Calculations on cubic NiPt3Cu12 (space group Im-3m) with BEEF-vdW (remark: doubtful: it includes the strain energy of another functional's geometry) yield an E_mix (ref. PtCu3 and NiCu3, both Pm-3m) of 4.528 meV/atom.